{"compound": "CaGeP2O8", "space_group": "C2/c", "method": "MACE-MPA-0+D3(BJ) (machine-learned potential)", "ΔEf [eV/atom]": -2.55}
{"compound": "HfCrIr6", "space_group": "P4/mmm", "system": "on the lattice of HfCrPt6", "method": "r2SCAN meta-GGA", "density of states within about 0.2 eV of the Fermi energy [states/eV per atom]": 0.766, "degree of spin polarisation around EF [%]": 33.82, "largest local magnetic moment (spin contribution) [μ_B]": 2.538}
{"compound": "GaBi3S3Te3", "space_group": "Pm, no. 6", "system": "on the lattice of Bi3SbS3Te3", "method": "rev-vdW-DF2", "calculated minimum vertical band gap [eV]": 0.585}
{"compound": "AlAg2NaF6", "space_group": "Fm-3m, no. 225", "method": "TASK", "effective mass of electrons [m_0]": 0.57}
{"compound": "Pt14VTi", "space_group": "Imm2, no. 44", "method": "PBEsol+DMFT", "calculated bandgap [eV]": 0.00}
{"compound": "ZrAl2", "space_group": "P6222", "system": "on the lattice of ZrSi2", "method": "r2SCAN meta-GGA", "density of states within about 0.2 eV of the Fermi energy [states/eV per atom]": 1.176, "C11 [GPa]": 9.04, "C12 [GPa]": 281.7, "C13 [GPa]": 111.5, "C33 [GPa]": 296.7, "C44 [GPa]": -458.2}
{"compound": "K4IrS4", "space_group": "C2/m", "method": "MACE-MPA-0 (machine-learned potential)", "remark": "not the ground state", "bulk modulus B [GPa]": 19}
{"compound": "Cd2ZnRh4Fe", "space_group": "P4/mmm, no. 123", "method": "GGA-PBEsol", "remark": "not the ground state", "wavenumber of the lowest-lying optical phonon at the Brillouin zone centre (negative if imaginary) [cm⁻¹]": 46.62}
{"compound": "ReNb2S3Se3", "space_group": "Cm, no. 8", "method": "r²SCAN+rVV10", "⟨dNN⟩ (Nb site, 6-fold coordination) [Å]": 2.509}
{"compound": "PbCu4SiS4Se2", "space_group": "Cm, no. 8", "system": "-3.6% biaxial strain in the (001) plane, other dimensions held", "method": "SevenNet-0 (machine-learned potential)", "E(ε) − E(0) [meV/atom]": 22.07, "average in-plane stress (tensile positive) [GPa]": -4.574}
{"compound": "AlNi4Hf2Mg", "space_group": "P-31m, no. 162", "method": "GGA-PBEsol", "density of states within about 0.4 eV of the Fermi energy [states/eV per atom]": 0.644, "total-energy difference E − E(ordered P-3m1) [meV/atom]": -1.712}
{"compound": "SnGaYSi", "space_group": "P4/mmm, no. 123", "system": "+1% biaxial strain in the (110) plane", "method": "HSE06 hybrid DFT", "remark": "doubtful", "density of states within about 0.2 eV of the Fermi energy [states/eV per atom]": 0.305}